Simulation summary

Within harmonic transition-state theory on optB88-vdW//rev-vdW-DF2, H₂O* + Cl* -> HCl* + OH* on Mo (111) (remark: the same calculation in rev-vdW-DF2 missed its lab check on barriers; freeing the products takes more than this barrier; a lower minimum lies just before the saddle; only an estimate, as no saddle converged; a reactant or product has no intact minimum) is found to have a common logarithm of the rate constant of the forward reaction in s⁻¹ per site, at 200 °C and unit coverages of -0.3, a common logarithm of the rate constant of the forward reaction in s⁻¹ per site, at 300 °C and unit coverages of 2.2 and a common logarithm of the rate constant of the forward reaction in s⁻¹ per site, at 400 °C and unit coverages of 3.9. Within harmonic transition-state theory on RPBE//rev-vdW-DF2, the dissociation of adsorbed CH₃C(C)CHC(CH₂)CH₃ into adsorbed CH₃C(C)CHC(CH)CH₃ and H on Ru(0001) is found to have a log10 of the forward rate constant in s⁻¹ at 200 °C of 10.6, a log10 of the forward rate constant in s⁻¹ at 300 °C of 11.1, a log10 of the forward rate constant in s⁻¹ at 400 °C of 11.4 and a log10(k_rev/s⁻¹) at 300 °C, per site at unit coverages of 5.8. the dissociation of adsorbed CH₃CH₂CH₂CH into adsorbed CH₃CH₂CH₂C and H on Ir(111) was studied in harmonic transition-state theory on r2SCAN+rVV10//rev-vdW-DF2 (remark: the same calculation in rev-vdW-DF2 missed its lab check on barriers; the saddle is mainly another motion than the bond's breaking), where its log10 of the forward rate constant in s⁻¹ at 200 °C equals 11.1, its log10 of the forward rate constant in s⁻¹ at 300 °C equals 11.3, its log10 of the forward rate constant in s⁻¹ at 400 °C equals 11.5 and its log10(k_rev/s⁻¹) at 300 °C, per site at unit coverages equals 2.1. HCl* + O* → OH* + Cl* on an Si-terminated Mo₅Si₃(110) slab was studied in harmonic transition-state theory on rev-vdW-DF2 (remark: this method missed its lab check on barriers), where its common logarithm of the rate constant of the forward reaction in s⁻¹ per site, at 200 °C and unit coverages equals 11.0, its common logarithm of the rate constant of the forward reaction in s⁻¹ per site, at 300 °C and unit coverages equals 11.1, its common logarithm of the rate constant of the forward reaction in s⁻¹ per site, at 400 °C and unit coverages equals 11.2 and its log10(k_rev/s⁻¹) at 300 °C, per site at unit coverages equals 3.2. the reaction CH3CH(CH3)N* → CH3C(CH3)N* + H* on Al-terminated θ-CuAl2(001) was studied in harmonic transition-state theory on rev-vdW-DF2 (remark: this method missed its lab check on barriers), where its log10 of the forward rate constant in s⁻¹ at 200 °C equals 3.5, its log10 of the forward rate constant in s⁻¹ at 300 °C equals 5.2, its log10 of the forward rate constant in s⁻¹ at 400 °C equals 6.4 and its log10(k_rev/s⁻¹) at 300 °C, per site at unit coverages equals 11.4. Within harmonic transition-state theory on optB88-vdW//rev-vdW-DF2, RhCl(CO)* → RhCl* + CO* on Rh(111) with 6.0 CO/nm² preadsorbed (1.01 nm² cell) (remark: the same calculation in rev-vdW-DF2 missed its lab check on clean surfaces' barriers; only an estimate, as no saddle converged; may be too fast, as any rise to the separated fragments isn't counted) is found to have a log10 of the forward rate constant in s⁻¹ at 200 °C of 4.4, a log10 of the forward rate constant in s⁻¹ at 300 °C of 5.9 and a log10 of the forward rate constant in s⁻¹ at 400 °C of 7.0. Within harmonic transition-state theory on RPBE//rev-vdW-DF2, the elementary step CH₃C(CH₃)NCH* → CH₃C(CH₃)NC* + H* at the Ni/Si-terminated (111) surface of NiSi is found to have a log10 of the forward rate constant in s⁻¹ at 200 °C of -3.3, a log10 of the forward rate constant in s⁻¹ at 300 °C of -0.6, a log10 of the forward rate constant in s⁻¹ at 400 °C of 1.4 and a log10(k_rev/s⁻¹) at 300 °C, per site at unit coverages of 1.2. the reaction RuH(PF3)* → Ru(PF3)* + H* on Al-terminated RuAl(100) was studied in harmonic transition-state theory on rev-vdW-DF2 (remark: this method missed its lab check on barriers), where its log10 of the forward rate constant in s⁻¹ at 200 °C equals 4.9, its log10 of the forward rate constant in s⁻¹ at 300 °C equals 6.2, its log10 of the forward rate constant in s⁻¹ at 400 °C equals 7.2 and its log10(k_rev/s⁻¹) at 300 °C, per site at unit coverages equals 10.3. Within harmonic transition-state theory on rev-vdW-DF2, the surface reaction Rh(CH₂CHCH₂)* → Rh(CH₂CCH₂)* + H* on the Si-terminated MnP-type RhSi(011) surface (axes b < a < c) (remark: this method missed its lab check on barriers; the barrier may be too low, as DFT didn't follow the whole path) is found to have a log10 of the forward rate constant in s⁻¹ at 200 °C of -0.6, a log10 of the forward rate constant in s⁻¹ at 300 °C of 2.0, a log10 of the forward rate constant in s⁻¹ at 400 °C of 3.8 and a log10(k_rev/s⁻¹) at 300 °C, per site at unit coverages of 7.9. the elementary step Al(CH₃)₂Br* → Al(CH₃)₂* + Br* at the Al/Sc-terminated (111) surface of Al₃Sc was studied in harmonic transition-state theory on RPBE//rev-vdW-DF2 (remark: the saddle is mainly another motion than the bond's breaking), where its log10 of the forward rate constant in s⁻¹ at 200 °C equals 10.2, its log10 of the forward rate constant in s⁻¹ at 300 °C equals 10.6, its log10 of the forward rate constant in s⁻¹ at 400 °C equals 10.9, its log10(k_rev/s⁻¹) at 300 °C, per site at unit coverages equals 9.1 and its log₁₀ of the surface reaction probability per collision from the gas phase at 300 °C equals -2.1. the SiBrI(a) → SiBr(a) + I(a) step on the C49-TiSi₂(021) slab terminated by Si (bulk cell with a < c < b) was studied in harmonic transition-state theory on rev-vdW-DF2 (remark: this method missed its lab check on barriers; the saddle has no imaginary mode on a rigid slab), where its log10 of the forward rate constant in s⁻¹ at 200 °C equals 12.1, its log10 of the forward rate constant in s⁻¹ at 300 °C equals 12.1, its log10 of the forward rate constant in s⁻¹ at 400 °C equals 12.1 and its log10(k_rev/s⁻¹) at 300 °C, per site at unit coverages equals 4.7. the dissociation of adsorbed SiH₃I into adsorbed SiH₂I and H on Cu(111) was studied in harmonic transition-state theory on r2SCAN+rVV10//rev-vdW-DF2 (remark: the same calculation in rev-vdW-DF2 missed its lab check on barriers), where its log10 of the forward rate constant in s⁻¹ at 200 °C equals 13.0, its log10 of the forward rate constant in s⁻¹ at 300 °C equals 13.1, its log10 of the forward rate constant in s⁻¹ at 400 °C equals 13.1, its log10(k_rev/s⁻¹) at 300 °C, per site at unit coverages equals 6.3 and its log₁₀ of the surface reaction probability per collision from the gas phase at 300 °C equals 0.0. Within harmonic transition-state theory on optB88-vdW//rev-vdW-DF2, the elementary step C₂H₆* → C₂H₅* + H* at the Hf/N-terminated (100) surface of HfN (remark: the same calculation in rev-vdW-DF2 missed its lab check on barriers; the program warned about an electronic state) is found to have a log10 of the forward rate constant in s⁻¹ at 200 °C of 0.0, a log10 of the forward rate constant in s⁻¹ at 300 °C of 2.0, a log10 of the forward rate constant in s⁻¹ at 400 °C of 3.5, a log10(k_rev/s⁻¹) at 300 °C, per site at unit coverages of -1.2 and a log₁₀ of the surface reaction probability per collision from the gas phase at 300 °C of -9.7. the reaction SiHBr2* → SiBr2* + H* on Si-terminated tetragonal MoSi2(112) was studied in harmonic transition-state theory on RPBE//rev-vdW-DF2, where its log10 of the forward rate constant in s⁻¹ at 200 °C equals 6.4, its log10 of the forward rate constant in s⁻¹ at 300 °C equals 7.4, its log10 of the forward rate constant in s⁻¹ at 400 °C equals 8.1 and its log10(k_rev/s⁻¹) at 300 °C, per site at unit coverages equals 6.3. Within harmonic transition-state theory on RPBE//rev-vdW-DF2, the reaction Ti(NH2)(Cp)* → Ti(NH2)* + (Cp)* on N/Ti-terminated TiN(100) is found to have a log10 of the forward rate constant in s⁻¹ at 200 °C of -11.5, a log10 of the forward rate constant in s⁻¹ at 300 °C of -7.1, a log10 of the forward rate constant in s⁻¹ at 400 °C of -4.0 and a log10(k_rev/s⁻¹) at 300 °C, per site at unit coverages of 11.1. the reaction Ni(CH2CHCH2)* + H* → Ni* + CH3CHCH2* on Ni-terminated δ-Ni2Si(100) (axes b < a < c) was studied in harmonic transition-state theory on RPBE//rev-vdW-DF2 (remark: the saddle is only one stage's, and another may be higher; DFT didn't follow the whole path), where its common logarithm of the rate constant of the forward reaction in s⁻¹ per site, at 200 °C and unit coverages equals 7.8, its common logarithm of the rate constant of the forward reaction in s⁻¹ per site, at 300 °C and unit coverages equals 8.7, its common logarithm of the rate constant of the forward reaction in s⁻¹ per site, at 400 °C and unit coverages equals 9.3 and its log10(k_rev/s⁻¹) at 300 °C, per site at unit coverages equals 5.5. the reaction C2H2* → CHC* + H* on Al-terminated γ-TiAl(110) was studied in harmonic transition-state theory on rev-vdW-DF2 (remark: this method missed its lab check on barriers), where its log10 of the forward rate constant in s⁻¹ at 200 °C equals 9.0, its log10 of the forward rate constant in s⁻¹ at 300 °C equals 9.8, its log10 of the forward rate constant in s⁻¹ at 400 °C equals 10.3, its log10(k_rev/s⁻¹) at 300 °C, per site at unit coverages equals 6.0 and its log₁₀ of the surface reaction probability per collision from the gas phase at 300 °C equals 0.0. Within harmonic transition-state theory on r2SCAN+rVV10//rev-vdW-DF2, CHCC(a) → CH(a) + C2(a), NiAl(110), Al/Ni termination (remark: the same calculation in rev-vdW-DF2 missed its lab check on barriers) is found to have a log10 of the forward rate constant in s⁻¹ at 200 °C of -1.0, a log10 of the forward rate constant in s⁻¹ at 300 °C of 1.4, a log10 of the forward rate constant in s⁻¹ at 400 °C of 3.1 and a log10(k_rev/s⁻¹) at 300 °C, per site at unit coverages of 1.4. Within harmonic transition-state theory on r2SCAN+rVV10//rev-vdW-DF2, the reaction CH2CH* → CH2C* + H* on Co/Si-terminated CoSi(100) (remark: the same calculation in rev-vdW-DF2 missed its lab check on barriers; the slab's lower magnetic state isn't used) is found to have a log10 of the forward rate constant in s⁻¹ at 200 °C of 1.6, a log10 of the forward rate constant in s⁻¹ at 300 °C of 3.7, a log10 of the forward rate constant in s⁻¹ at 400 °C of 5.1 and a log10(k_rev/s⁻¹) at 300 °C, per site at unit coverages of 9.3. the reaction cyclo[CH2CH2CH2CH2CHCH]* → cyclo[CH2CH2CH2CHCHCH]* + H* on Al-terminated Al3Ti(110) was studied in harmonic transition-state theory on r2SCAN+rVV10//rev-vdW-DF2 (remark: the same calculation in rev-vdW-DF2 missed its lab check on barriers), where its log10 of the forward rate constant in s⁻¹ at 200 °C equals 1.6, its log10 of the forward rate constant in s⁻¹ at 300 °C equals 3.5, its log10 of the forward rate constant in s⁻¹ at 400 °C equals 4.8 and its log₁₀ of the surface reaction probability per collision from the gas phase at 300 °C equals -7.8. the O-loss step CH₃CCHC(CH₂)O* → CH₃CCHCCH₂* + O* on the ScSi(010) slab (Sc/Si-terminated, bulk cell edges c < a < b) was studied in harmonic transition-state theory on RPBE//rev-vdW-DF2, where its log10 of the forward rate constant in s⁻¹ at 200 °C equals 1.2, its log10 of the forward rate constant in s⁻¹ at 300 °C equals 3.3 and its log10 of the forward rate constant in s⁻¹ at 400 °C equals 4.7. Within harmonic transition-state theory on optB88-vdW//rev-vdW-DF2, Ni(CH₂CHCH)* dissociation to Ni* + CH₂CHCH* over Si-terminated NiSi₂(111) (remark: the same calculation in rev-vdW-DF2 missed its lab check on barriers; the saddle is mainly another motion than the bond's breaking) is found to have a log10 of the forward rate constant in s⁻¹ at 200 °C of 5.9, a log10 of the forward rate constant in s⁻¹ at 300 °C of 7.1, a log10 of the forward rate constant in s⁻¹ at 400 °C of 8.0 and a log10(k_rev/s⁻¹) at 300 °C, per site at unit coverages of 2.9. SiF₂(a) → SiF(a) + F(a) on the Si-terminated (110) face of Mo₃Si was studied in harmonic transition-state theory on r2SCAN+rVV10//rev-vdW-DF2 (remark: the same calculation in rev-vdW-DF2 missed its lab check on barriers), where its log10 of the forward rate constant in s⁻¹ at 200 °C equals 5.4, its log10 of the forward rate constant in s⁻¹ at 300 °C equals 6.6, its log10 of the forward rate constant in s⁻¹ at 400 °C equals 7.4, its log10(k_rev/s⁻¹) at 300 °C, per site at unit coverages equals 8.2 and its log₁₀ of the surface reaction probability per collision from the gas phase at 300 °C equals 0.0. Within harmonic transition-state theory on r2SCAN+rVV10//rev-vdW-DF2, the reaction Si2Cl6* → SiCl2SiCl3* + Cl* on Si-terminated TaSi2(10-12) (remark: the same calculation in rev-vdW-DF2 missed its lab check on barriers) is found to have a log10 of the forward rate constant in s⁻¹ at 200 °C of 7.8, a log10 of the forward rate constant in s⁻¹ at 300 °C of 8.5, a log10 of the forward rate constant in s⁻¹ at 400 °C of 9.1, a log10(k_rev/s⁻¹) at 300 °C, per site at unit coverages of -2.3 and a log₁₀ of the surface reaction probability per collision from the gas phase at 300 °C of -4.2.